monoclinic HfO2, V_Hf-mediated Nb_Hf diffusion, path: the lowest for long-range travel along one line, charge -3 by r²SCAN (remark: a rival form or path lies close; not checked against measurements) -> migration volume ΔVm = ∂Em/∂P 5.5 Å3, rate of change of the diffusion barrier with equibiaxial tensile strain in the (001) plane -3 meV/%, dE_m/dε (uniaxial stress ∥ [100], tensile ε > 0) -77 meV/%
ZrHfO4 in Pc, diffusion of interstitial In, an ordered alloy, path: the lowest for long-range travel along one line, charge +3 by r²SCAN (remark: depends on the cell's size; a rival form or path lies close; not checked against measurements) -> migration volume ΔVm = ∂Em/∂P -0.1 Å3, rate of change of the diffusion barrier with equibiaxial tensile strain in the (001) plane 3 meV/%, dE_m/dε (uniaxial stress ∥ [100], tensile ε > 0) -8 meV/%
diamond-cubic Ge in Fd-3m, Hf migration by the interstitial mechanism, path: the lowest for long-range travel, charge +2 by r²SCAN (remark: this method missed its lab check) -> migration volume ΔVm = ∂Em/∂P 12.7 Å3, rate of change of the diffusion barrier with equibiaxial tensile strain in the (001) plane -74 meV/%, lowest (signed) strain coefficient of the migration energy among orientations, under uniaxial tension along [110] -42 meV/%, maximum strain derivative of the migration barrier over orientations, uniaxial stress along [110] (tensile strain positive) -30 meV/%
alpha-Ti, V_Ti-mediated Au_Ti diffusion, path: the lowest for long-range travel within one plane by r²SCAN (remark: a rival form or path lies close; the same calculation in PBEsol missed its lab check) -> migration volume ΔVm = ∂Em/∂P 0.4 Å3, rate of change of the diffusion barrier with equibiaxial tensile strain in the (001) plane -61 meV/%, lowest (signed) strain coefficient of the migration energy among orientations, under uniaxial tension along [100] -58 meV/%, maximum strain derivative of the migration barrier over orientations, uniaxial stress along [100] (tensile strain positive) 59 meV/%
4H-SiC, diffusion of interstitial Ge, path: the lowest for long-range travel within one plane, charge 0 by HSE (remark: a rival form or path lies close; not checked against measurements) -> migration volume ΔVm = ∂Em/∂P -3.8 Å3, rate of change of the diffusion barrier with equibiaxial tensile strain in the (001) plane 129 meV/%, lowest (signed) strain coefficient of the migration energy among orientations, under uniaxial tension along [100] -76 meV/%, maximum strain derivative of the migration barrier over orientations, uniaxial stress along [100] (tensile strain positive) 209 meV/%
C54 TiSi2 in Fddd, Pt migration by the vacancy mechanism, path: the lowest for long-range travel along one line, on Ti's site, paired with a vacancy of Ti by r²SCAN (remark: a rival form or path lies close; not checked against measurements) -> migration volume ΔVm = ∂Em/∂P 9.4 Å3, rate of change of the diffusion barrier with equibiaxial tensile strain in the (001) plane -136 meV/%, dE_m/dε (uniaxial stress ∥ [100], tensile ε > 0) -68 meV/%
baddeleyite (ZrO2), V_Zr-mediated Ta_Zr diffusion, path: the lowest for long-range travel along one line, charge -3 by GGA-PBEsol (remark: a rival form or path lies close; not checked against measurements) -> migration volume ΔVm = ∂Em/∂P -5.3 Å3, rate of change of the diffusion barrier with equibiaxial tensile strain in the (001) plane 18 meV/%, dE_m/dε (uniaxial stress ∥ [100], tensile ε > 0) 39 meV/%
wurtzite AlN in P63mc, Be migration by the vacancy mechanism, path: the lowest for long-range travel within one plane, on Al's site, paired with a vacancy of Al, charge -4 by HSE (remark: the pair may not be bound; a rival form or path lies close; not checked against measurements) -> migration volume ΔVm = ∂Em/∂P -0.2 Å3, rate of change of the diffusion barrier with equibiaxial tensile strain in the (001) plane -8 meV/%, lowest (signed) strain coefficient of the migration energy among orientations, under uniaxial tension along [100] -67 meV/%, maximum strain derivative of the migration barrier over orientations, uniaxial stress along [100] (tensile strain positive) 39 meV/%